Compound & Symmetry & Theory & Static k value & measured \\
\hline
chalcopyrite SnZnP$_2$ & I$\bar{4}$2d & r²SCAN & 12.8 & static permittivity 10 (chalcopyrite, 300 K) \\
orthorhombic Al$_2$PbS$_4$ & Cccm & r²SCAN & 35.5 & - \\